SiO<sub>2</sub>/Si(001) under 1.5% biaxial compressive strain, Si atom (bonded to 3 Si at 2.34 to 2.40 Å; 3.5 Å from the defect's centre; 7.6 Å into the Si from the interface) at a Si vacancy (charge -1; spin moment 1 μB; 7.7 Å into the Si from the interface) in a stack by PBEsol ΔSCF on HSE06 geometries (remark: atoms' shifts narrowly missed their lab check; one small model of the interface; the frozen core made Si's shifts 12% too large in test molecules) -> Si 2p BE shift due to core-hole screening, relative to the mean line inside the Si in the absence of the defect -0.20 eV